Computed values

bixbyite yttrium oxide, Si on the Y site neighboring Si on the Y site, charge +1, spin 1/2, on the Y site with 6 O at a mean 2.28 Å and the Y site with 6 O at a mean 2.28 Å, about C1 symmetry, nucleus: O with 4 Y at 2.20 to 2.33 Å, 3.99 Å from the atom with the most spin | hybrid DFT (HSE06) (remark: this charge is never the stable one) | net p spin on the atom (in its PAW sphere): 0.010 electrons
one HF molecule on free-standing graphene with a four-atom hole (one C and its three neighbours) | HSE06-D3(BJ) on r2SCAN+rVV10 geometries (remark: r2SCAN+rVV10 missed its lab check on the few such cases measured; partly strain, at r2SCAN+rVV10's lattice constant) | energy relative to the free gas (at the transition state for passing through): 2.04 eV
clean (111) surface of Cu, reaction SiH3* → SiH2* + H* (further dissociation; following SiH4 → SiH3* + H*; the grafted Si is bonded to three Cu of the surface), 0.88 nm² cell | transition-state theory on rev-vdW-DF2//r2SCAN+rVV10 (remark: not checked against measurements) | log10 of the rate constant of crossing the barrier in s⁻¹ (100 °C): 8.2 | log10 of the rate constant of crossing the barrier in s⁻¹ (200 °C): 9.1 | log10 of the rate constant of crossing the barrier in s⁻¹ (300 °C): 9.7 | log10 of the rate constant of crossing the barrier in s⁻¹ (400 °C): 10.1
an O vacancy near the interface of orthorhombic HfO2(100) on amorphous Al2O3, 0.8 Å into the orthorhombic HfO2 from interface 1, at a site bonded to 1 Al + 2 Hf | hybrid DFT (HSE06) (remark: one site in one model) | net spin moment (charge state -2): 0.00 μB | shortest distance across the vacancy, Al-Hf (charge state -2): 2.88 Å
tantalum disilicide in P6<sub>2</sub>22, no. 180, Cl hopping between interstitial positions, at the highest saddle for diffusion within the (001) plane, Cl next to 2 Si and 3 Ta, host Si displaced off the lattice sites | DFT (r2SCAN) (remark: rough, from a coarse k-mesh) | relaxation volume: 28.4 Å³
Mn substituting for Ti at the (113) twin boundary in C54 TiSi2, 2.79 solute atoms per nm², with a the shortest axis and c the longest | DFT (r2SCAN) (remark: the functionals differ on the solute's moment) | magnetic moment of the Mn solute: 1.71 μB
wurtzite AlN alloyed with Ca and Sn at 8.33% and 8.33% of the cation sites, respectively, stress-free, one quasi-random Al40Ca4Sn4N48 cell, uniform polarization reversal through the layered hexagonal structure | HSE06 on r2SCAN+rVV10 geometries | calculated band gap (at the transition state): 3.19 eV
a-InGaZnO<sub>4</sub> obtained at a quenching rate of 3 K ps⁻¹, O atom (neighbours Ga at 1.80 Å (which has 4 O), Zn at 1.94 Å (4 O), Zn at 1.99 Å (5 O); 3.3 Å from the defect) at an O vacancy (charge 0; the missing O was bonded to 2 In, 1 Ga and 1 Zn; nearest metals Ga at 1.5 Å, Zn at 1.8 Å, In at 2.0 Å, In at 2.5 Å and Zn at 3.3 Å) | r2SCAN with a full core hole (remark: such values missed their lab check; a learned potential made the glass) | shift of the onset of the O K-edge absorption (relative to the same atom without the defect): -0.11 eV | shift of the centroid of the O K-edge absorption (relative to the same atom without the defect): 0.23 eV
H<sub>2</sub>O<sub>2</sub>-mediated In-N cleavage of cluster In(OH)<sub>2</sub>(H<sub>2</sub>O)-NHIn(OH)<sub>2</sub>(H<sub>2</sub>O) (modelling InN) in aqueous solution, O-O bond kept, 3 further explicit waters, etchant at 1 mol/L, a path on which the metal first binds the new group | r2SCAN-D4/SMD//B3LYP-D4 (remark: this method missed its lab check; the change with temperature is unreliable; the metal has fewer neighbors than in many solids, so may react far more easily than its film; the metal may hold too few waters; ωB97M-V's barriers on metals are below measured ones; forms with a further bridge, which can be much lower, were left out) | log10 of the Eyring rate per bond in s⁻¹ (80 °C, 1 mol/L of etchant): 4.6
bare ruthenium (0001) substrate, band of the rock of CH3 bonded to Si (mixed with the rock of CH3 bonded to Ru and Si; the lower in wavenumber of 2 such; one mode per cell) at the reacting site before the step SiMe3* → SiMe2* + Me* (earlier: SiMe3(NMe2) dissociates at its bond to NMe2), 1.0 nm² cell | DFT (PBEsol) (remark: not checked against measurements) | infrared intensity (per cell, field normal to the surface): 1.2 km/mol
a-In-Ga-O (cation ratio In:Ga = 1:5), O atom (bonded to 1 In and 2 Ga; 2.38 Å from the defect) at an O vacancy holding one H (charge +1; as H on metal; the missing O was bonded to 4 Ga; nearest metals Ga at 1.9 Å, Ga at 2.1 Å, Ga at 2.5 Å, Ga at 2.7 Å and Ga at 3.0 Å) | LAK on r2SCAN geometries (remark: such values missed their lab check; a learned potential made the glass; the structure isn't a minimum in HSE06; includes a lasting rearrangement of the glass) | quadrupole coupling C_Q of ¹⁷O: 3.97 MHz
amorphous Ga-Zn oxide (Ga:Zn = 1:5), Ga atom (bonded to 5 O; 3.76 Å from the defect) at interstitial H (charge -1; as a hydroxyl; nearest metals Zn at 2.3 Å, Zn at 2.3 Å, Zn at 2.4 Å, Zn at 2.4 Å and Zn at 2.5 Å) | DFT (r2SCAN) (remark: such values missed their lab check; a learned potential made the glass; it may ionize in a larger cell; metals trap two of the electrons, and in HSE06 such forms are almost never as stable as charge +1; includes a lasting rearrangement of the glass) | quadrupole coupling C_Q of ⁷¹Ga: 5.8 MHz | field-gradient asymmetry η: 0.53
gaseous La(NH2)(OiPr)2, name: amidodiisopropoxolanthanum | PBE0-D3(BJ)//ωB97X-D3(BJ) (remark: not checked against measurements) | vertical ionization energy: 8.00 eV | adiabatic ionization energy: 7.29 eV | vertical electron affinity: 0.37 eV | adiabatic electron affinity: 0.46 eV | anion vertical detachment energy: 0.58 eV
niobium diboride in P6/mmm, no. 191, vanadium diffusion via vacancies, on Nb's site, paired with a vacancy of Nb | optB86b-vdW on r2SCAN geometries (remark: the same calculation in r2SCAN missed its lab check) | activation energy of diffusion at a fixed vacancy concentration: 5.53 eV
SiH2CH3 adsorbed on Si-terminated tetragonal MoSi2(112) precovered with 1.8 C6H6 per nm², 1.65 nm² cell | rev-vdW-DF2 (remark: this method missed its lab check on clean surfaces; the clean surface's cell may differ in width) | change in adsorption energy from the clean surface (positive if weaker): 0.17 eV
adsorbate-free Ir(111) surface, ordered monolayer of the phosphonic acid C12H24F3O3P (R-PO(OH)2 → RPO3H* + ½ H2, R = 12,12,12-trifluorododecyl), 3.14 molecules per nm², 1 per cell | rev-vdW-DF2 (remark: not checked against measurements) | work function of the uncoated surface: 5.79 eV
trinickel silicide in Pm-3m, no. 221, Re diffusion via vacancies, on Ni's site, paired with a vacancy of Ni | PBEsol on r2SCAN geometries (remark: not checked against measurements) | solute-vacancy binding energy (positive if they attract): 0.18 eV
H<sub>2</sub>O(a) → OH(a) + H(a) on the Mo(110) surface with a preadsorbed chlorine density of 8.9 atoms/nm², 1.12 nm² cell | optB88-vdW//rev-vdW-DF2 (remark: the same calculation in rev-vdW-DF2 missed its lab check on clean surfaces' barriers; the barrier may be too high, as the path starts above the reactants' lowest state; the layer rearranges into a higher form than its reference, and a lower one may exist; it binds differently on the clean surface) | energy of the transition state less that on the clean surface, both relative to the gas: 1.20 eV
a-In-Zn-O (cation ratio In:Zn = 5:1), O atom (bonded to 4 In; 2.92 Å from the defect) at an O vacancy holding one H (charge +1; as H on metal; the missing O was bonded to 3 In; nearest metals In at 2.1 Å, In at 2.3 Å, In at 2.4 Å, Zn at 3.1 Å and In at 3.8 Å) | DFT (r2SCAN) (remark: such values missed their lab check; a learned potential made the glass) | quadrupole coupling C_Q of ¹⁷O: 1.28 MHz | field-gradient asymmetry η: 0.56
the aqueous cleavage of the Si-C bond of SiF3-CH2OH (a cluster model of a low-k film, as made or after a plasma) by HF, 3 further explicit waters, etchant at 1 mol/L, associative path | ωB97M-V/SMD//B3LYP-D4 (remark: this method missed its lab check) | Gibbs energy barrier at 25 °C (largest rise from the reactants or any minimum reached first): 127.2 kJ/mol | log10 of the Eyring rate per bond in s⁻¹ (25 °C, 1 mol/L of etchant): -9.5 | log10 of the second-order Eyring rate constant per bond in L mol⁻¹ s⁻¹ (25 °C, dilute limit): -8.5
a-In-Zn-O (cation ratio In:Zn = 1:3), O atom (bonded to 1 In and 3 Zn; 2.88 Å from the defect) at an O vacancy (charge +2; the missing O was bonded to 1 In and 3 Zn; nearest metals Zn at 2.3 Å, In at 2.3 Å, Zn at 2.6 Å, Zn at 2.7 Å and Zn at 2.7 Å) | LAK on r2SCAN geometries (remark: such values missed their lab check; a learned potential made the glass) | quadrupole coupling C_Q of ¹⁷O: 1.68 MHz
O<sub>2</sub> on Al-terminated Ni<sub>2</sub>Al<sub>3</sub>(10-11) | r2SCAN+rVV10//rev-vdW-DF2 (remark: the same calculation in rev-vdW-DF2 missed its lab check on binding energies; some starts fell apart, so it may be short-lived) | harmonic free energy of adsorption at 10 Pa (200 °C): -2.68 eV | harmonic free energy of adsorption at 10 Pa (300 °C): -2.43 eV | harmonic free energy of adsorption at 10 Pa (400 °C): -2.18 eV
tungsten in Pm-3n, no. 223, S bound to a monovacancy, the lowest of the inequivalent W sites, S next to 8 W, including the vacancy's formation, S taken from S2 gas | DFT (r2SCAN) (remark: not checked against measurements) | solution energy (without zero-point energy): 1.55 eV | solution energy (with zero-point energy): 1.58 eV
bare Pt(111) slab, Cl atom (bonded to 3 Pt of the surface; one of 2 alike) of the adsorbed product of the step SiH2Cl* → SiH2* + Cl* (earlier: SiH2Cl2 dissociates at its bond to Cl), coverage 0.94 per nm² | r2SCAN+rVV10 (remark: the program warned about the relaxation's electronic state; the product may have lower forms) | shortest bond length Cl-Pt (to the surface): 2.45 Å | longest bond length Cl-Pt (to the surface): 2.56 Å | height above the adsorbate-free surface's top heavy atom: 1.8 Å